Calculations on perovskite CoF3Na with r2SCAN+U yield a maximal altermagnetic spin-splitting energy of 0.02 eV, a mean altermagnetic spin-splitting energy ⟨ΔE⟩ of 0.004 eV and an energy of the lowest non-altermagnetic order relative to the lowest altermagnetic order of 6.1 meV per magnetic atom.
Calculations on AlO4V2 (I41/amd) with r2SCAN+U yield a maximal altermagnetic spin-splitting energy of 0.31 eV and a mean altermagnetic spin-splitting energy ⟨ΔE⟩ of 0.064 eV.
Calculations on BaH6V2 (Fd-3m) with r2SCAN yield a maximal altermagnetic spin-splitting energy of 0.70 eV, a mean altermagnetic spin-splitting energy ⟨ΔE⟩ of 0.137 eV and an energy of the lowest non-altermagnetic order relative to the lowest altermagnetic order of 0.0 meV per magnetic atom.
With r2SCAN+U, we obtain for Mg4Co2PtO8 (I4/mmm) a maximal altermagnetic spin-splitting energy of 0.36 eV, a mean altermagnetic spin-splitting energy ⟨ΔE⟩ of 0.051 eV and an energy of the lowest non-altermagnetic order relative to the lowest altermagnetic order of 22.8 meV per magnetic atom.
With r2SCAN+U+rVV10, we obtain for CrTiCl4 (C2/c) a maximal altermagnetic spin-splitting energy of 0.10 eV, a mean altermagnetic spin-splitting energy ⟨ΔE⟩ of 0.021 eV and an energy of the lowest non-altermagnetic order relative to the lowest altermagnetic order of 6.6 meV per magnetic atom.
With r2SCAN+rVV10, we obtain for ferric antimonate (I41md) a maximal altermagnetic spin-splitting energy of 0.75 eV and a mean altermagnetic spin-splitting energy ⟨ΔE⟩ of 0.198 eV.
With r2SCAN, we obtain for CsFeO2 (I-42d) a maximal altermagnetic spin-splitting energy of 0.16 eV and an energy of the lowest non-altermagnetic order relative to the lowest altermagnetic order of 102.9 meV per magnetic atom.
Calculations on Cu3O4Pt (P2/c) with r2SCAN yield a maximal altermagnetic spin-splitting energy of 0.27 eV, a mean altermagnetic spin-splitting energy ⟨ΔE⟩ of 0.052 eV and an energy of the lowest non-altermagnetic order relative to the lowest altermagnetic order of 0.9 meV per magnetic atom.
With r2SCAN, we obtain for diiron trisulfide (Imm2) a maximal altermagnetic spin-splitting energy of 0.31 eV, a mean altermagnetic spin-splitting energy ⟨ΔE⟩ of 0.069 eV and an energy of the lowest non-altermagnetic order relative to the lowest altermagnetic order of 1.3 meV per magnetic atom.
Calculations on Li2MnOSe (P4/mmm) with r2SCAN+rVV10 yield a maximal altermagnetic spin-splitting energy of 1.26 eV, a mean altermagnetic spin-splitting energy ⟨ΔE⟩ of 0.544 eV and an energy of the lowest non-altermagnetic order relative to the lowest altermagnetic order of -0.4 meV per magnetic atom.
Calculations on Cl3LiSc (Fddd) with r2SCAN yield a maximal altermagnetic spin-splitting energy of 0.26 eV, a mean altermagnetic spin-splitting energy ⟨ΔE⟩ of 0.092 eV and an energy of the lowest non-altermagnetic order relative to the lowest altermagnetic order of 2.2 meV per magnetic atom.
Calculations on Ba2CrO4 (Cmce) with r2SCAN+U yield a maximal altermagnetic spin-splitting energy of 0.15 eV, a mean altermagnetic spin-splitting energy ⟨ΔE⟩ of 0.031 eV and an energy of the lowest non-altermagnetic order relative to the lowest altermagnetic order of -0.2 meV per magnetic atom.
With r2SCAN+U, we obtain for Al2Mg3Ni2O8 (C2/m) a maximal altermagnetic spin-splitting energy of 0.57 eV, a mean altermagnetic spin-splitting energy ⟨ΔE⟩ of 0.095 eV and an energy of the lowest non-altermagnetic order relative to the lowest altermagnetic order of 34.5 meV per magnetic atom.
Calculations on ferric orthophosphate (C2221) with r2SCAN+U yield a maximal altermagnetic spin-splitting energy of 0.26 eV, a mean altermagnetic spin-splitting energy ⟨ΔE⟩ of 0.037 eV and an energy of the lowest non-altermagnetic order relative to the lowest altermagnetic order of 2.1 meV per magnetic atom.
With r2SCAN+rVV10, we obtain for CoMnMoO6 (P-421m) a maximal altermagnetic spin-splitting energy of 0.31 eV, a mean altermagnetic spin-splitting energy ⟨ΔE⟩ of 0.062 eV and an energy of the lowest non-altermagnetic order relative to the lowest altermagnetic order of 1.7 meV per magnetic atom.
Calculations on NaMnCl3 (Pnma) with r2SCAN+U yield a maximal altermagnetic spin-splitting energy of 0.10 eV and an energy of the lowest non-altermagnetic order relative to the lowest altermagnetic order of 3.9 meV per magnetic atom.
Calculations on NiFeVO5 (C2/c) with r2SCAN+U yield a maximal altermagnetic spin-splitting energy of 0.35 eV, a mean altermagnetic spin-splitting energy ⟨ΔE⟩ of 0.076 eV and an energy of the lowest non-altermagnetic order relative to the lowest altermagnetic order of 23.7 meV per magnetic atom.
With r2SCAN+U, we obtain for MoF3 (R-3c) a maximal altermagnetic spin-splitting energy of 0.04 eV and an energy of the lowest non-altermagnetic order relative to the lowest altermagnetic order of 3.4 meV per magnetic atom.
With r2SCAN, we obtain for Cu2Li3Mn2P3 (I4mm) a maximal altermagnetic spin-splitting energy of 0.45 eV, a mean altermagnetic spin-splitting energy ⟨ΔE⟩ of 0.124 eV and an energy of the lowest non-altermagnetic order relative to the lowest altermagnetic order of 2.3 meV per magnetic atom.
With r2SCAN+rVV10, we obtain for Br3CrTl (C2/c) a maximal altermagnetic spin-splitting energy of 0.16 eV, a mean altermagnetic spin-splitting energy ⟨ΔE⟩ of 0.057 eV and an energy of the lowest non-altermagnetic order relative to the lowest altermagnetic order of 0.0 meV per magnetic atom.
With r2SCAN+rVV10, we obtain for Na3WCl6 (P21/c) a maximal altermagnetic spin-splitting energy of 0.02 eV, a mean altermagnetic spin-splitting energy ⟨ΔE⟩ of 0.003 eV and an energy of the lowest non-altermagnetic order relative to the lowest altermagnetic order of 0.1 meV per magnetic atom.
Calculations on CuMnS2Tl (Cc) with r2SCAN yield a maximal altermagnetic spin-splitting energy of 0.41 eV and a mean altermagnetic spin-splitting energy ⟨ΔE⟩ of 0.064 eV.
With r2SCAN, we obtain for CaGeIrO5 (C2/c) a maximal altermagnetic spin-splitting energy of 0.13 eV, a mean altermagnetic spin-splitting energy ⟨ΔE⟩ of 0.031 eV and an energy of the lowest non-altermagnetic order relative to the lowest altermagnetic order of 0.0 meV per magnetic atom.
With r2SCAN+U, we obtain for F8Mo2Sn (Cm) a maximal altermagnetic spin-splitting energy of 0.12 eV, a mean altermagnetic spin-splitting energy ⟨ΔE⟩ of 0.021 eV and an energy of the lowest non-altermagnetic order relative to the lowest altermagnetic order of 0.1 meV per magnetic atom.